At the DFT-r2SCAN level, WC [P-6m2] (structure type WC, equal biaxial tensile strain parallel to (0001), stress-free along the normal) (remark: not checked against measurements; in r2SCAN an instability sets in before the peak) shows an ideal biaxial strength (first peak of the true stress) of 72.6 GPa, an engineering biaxial strain at the peak stress of 18 % and a ratio of the ideal strength to the biaxial modulus of 0.079. At the rev-vdW-DF2 level, Si(OEt)4 adsorbed on bare Ta(110) (0.81 intact molecules per nm²) (remark: the same calculation in r2SCAN+rVV10 missed its lab check; at best metastable, as a reacted form is lower in r2SCAN+rVV10) shows an adsorption energy (negative if bound) of -2.19 eV. At the transition-state theory on r2SCAN+rVV10 level, an adsorbed Cu monomer on compressively strained Pt(111) (1.5%, biaxial) (remark: not checked against measurements; the program warned about an electronic state) shows a rate per path of hopping in the easiest direction (25 °C) of 2e+09 s⁻¹, a rate per path of hopping in the easiest direction (100 °C) of 8.4e+09 s⁻¹, a rate per path of hopping in the easiest direction (250 °C) of 4.3e+10 s⁻¹ and a rate per path of hopping in the easiest direction (400 °C) of 1.1e+11 s⁻¹. At the binary-encounter-Bethe (BEB) theory on G0W0 levels//ωB97X-D3(BJ) level, gaseous Cu(NMe2)2 (name: bis(dimethylamido)copper) (remark: not checked against measurements) shows an electron-impact ionization rate coefficient (Maxwellian electrons, kT = 2 eV) of 1e-15 m³/s, an electron-impact ionization rate coefficient (Maxwellian electrons, kT = 3 eV) of 6e-15 m³/s, an electron-impact ionization rate coefficient (Maxwellian electrons, kT = 5 eV) of 3.2e-14 m³/s and an electron-impact ionization rate coefficient (Maxwellian electrons, kT = 10 eV) of 1.5e-13 m³/s. At the RPBE at r2SCAN's lattice level, the N(i) defect in cubic diamond (C) (charge 0, C2v symmetry, local vibrational mode: the highest of 2, mainly a stretch of C-N) shows a harmonic wavenumber of 1850 cm-1. At the DFT-r2SCAN level, Be(Al)-Be(Al) in AlN (charge -1, Cs symmetry, atom: the defect's Be with the longer distance to its nearest N, with 4 N as neighbours) shows an on-site force constant (stiffest axis, with all other atoms held) of 11.4 eV/Å², an on-site force constant (middle axis, with all other atoms held) of 9.76 eV/Å² and an on-site force constant (softest axis, with all other atoms held) of 7.59 eV/Å². At the harmonic transition-state theory on RPBE//rev-vdW-DF2 level, the reaction Al(dmap)(CH3)2* → Al(CH3)2* + dmap* on Al/Ni-terminated NiAl(110) precovered with 2.4 dmap per nm² (1.64 nm² cell, dmap: 1-dimethylamino-2-propoxide) (remark: the layer has a lower arrangement that the search missed; the layer rearranges into a higher form than its reference, and a lower one may exist; may be too fast, as any rise to the separated fragments isn't counted) shows a log10 of the reaction probability per collision from the gas (300 °C, if the layer doesn't block it) of -34.7. According to DFT-r2SCAN, Sn diffusion by exchange with a vacancy in NbB2 [P6/mmm] (replacing niobium, with a niobium-site vacancy as its partner) has a Bader charge of Sn (at the transition state) of 0.96 e, a magnetic moment of Sn (at the transition state) of 0 μB, a relaxation volume (at the transition state) of 8.6 Å³, a shortest Sn-B distance (at the transition state) of 2.32 Å and a shortest Sn-Nb distance (at the transition state) of 2.54 Å. At the r2SCAN-D4/SMD//B3LYP-D4 level, hydrolytic cleavage of the zinc–selenium bond of the ZnSe model compound Zn(OH)(H2O)2-SeH by H3O⁺ in aqueous acid (hydrolytic pathway, 1 M etchant, 3 added explicit waters) (remark: this method missed its lab check; the change with temperature is unreliable; the metal has fewer neighbors than in many solids, so may react far more easily than its film; the metal may hold too few waters; ωB97M-V's barriers on metals are below measured ones) shows a log10 of the Eyring rate per bond in s⁻¹ (80 °C, 1 mol/L of etchant) of 5.8 and a log10 of the Eyring rate per bond in s⁻¹ (160 °C, 1 mol/L of etchant) of 7.2. At the r2SCAN+rVV10 level, hydroxylated monoclinic ZrO2(001), with 7.5 bridging OH per nm², after replacing 0.9 OH per nm² by Br (1.07 nm² cell) (remark: from a provisional projection) shows a mean ICOHP of the intact back bonds to O before the modification (surface Zr bonded to 1 Br of the added atoms) of -4.35 eV and a mean ICOHP of the intact back bonds to O after the modification (surface Zr bonded to 1 Br of the added atoms) of -4.48 eV. At the DD-r2SCAN level, Hf on Al's site next to interstitial H in α-Al2O3 [R-3c] (net spin 1 μB at charge +1 and 0 μB at charge 0) (remark: one charge is never the lowest (negative U); such values missed their lab check) shows an emission width at 0 K (electron capture at charge +1) of 0.79 eV and an emission width at 0 K (hole capture at charge 0) of 0.78 eV. According to RPBE on r2SCAN geometries, the Co(Al) defect in Ru2Al3 [I4/mmm] (energetically preferred site among the inequivalent ones) (remark: not checked against measurements) has a solution energy (against bulk Co and bulk Al) of 1.80 eV. According to r2SCAN+rVV10, the reaction In-O + NH3 → In-NH2 + H-O of one molecule with one In-O bond in InGaZnO4 glass (typical In–O bond of 2.13 Å, with 5 O around the attacked In and 1 Ga, 2 Zn and 1 In on the leaving O, at angles of 110°, 114° and 116° to the bond) (remark: barely checked against measurements; a learned potential made the glass; other bonds change too; probably about 0.2 eV too low, to judge by coupled cluster on molecules; the search is unsure in glasses with a metal) has a transition-state energy (relative to the free gas and the empty glass) of 1.94 eV. According to DFT-r2SCAN, Va(O)-N(O) in zircon (ZrSiO4) (in the q = +3 charge state) (remark: such values missed their lab check, which had only other elements) has an initial-state Zr 3d binding-energy shift from the perfect crystal (one atom 2.0 Å from the defect's centre) of 0.75 eV and an initial-state Zr 3d binding-energy shift from the perfect crystal (one atom 2.1 Å from the defect's centre) of 0.97 eV. According to HSE06 on r2SCAN+rVV10 geometries, a 5-layer stack of H-MoTe2 in AbA BcB CaC AbA CaC stacking (stacking notation starts at the bottom, capitals mark anions) (remark: not checked against measurements) has a mean electrostatic potential at layer 2's atoms minus layer 1's (from the bottom) of -43.8 mV, a mean electrostatic potential at layer 3's atoms minus layer 2's (from the bottom) of -53.7 mV, a mean electrostatic potential at layer 4's atoms minus layer 3's (from the bottom) of -51.2 mV and a mean electrostatic potential at layer 5's atoms minus layer 4's (from the bottom) of 41.0 mV. At the HSE06 on r2SCAN geometries level, Zr_Ga-doped α-Ga2O3 (R-3c) at 6.25% Ga-site occupancy (2.6×10^21 cm^-3) (neutral dopants arranged periodically, fixed undoped r2SCAN cell, without spin-orbit interaction) (remark: not checked against measurements) shows a calculated band gap of the undoped host of 4.616 eV.